First-principles data

Compound & Case & Functional & d(C_ads–Mo_surf), shortest [angstrom] & Length of the longest C-H bond within the adsorbed species [angstrom] \\
\hline
CH₃ on F/Mo(321) at an F precoverage of 10.8 atoms/nm² & A = 1.11 nm² & rev-vdW-DF2 & 2.32 & 1.11 \\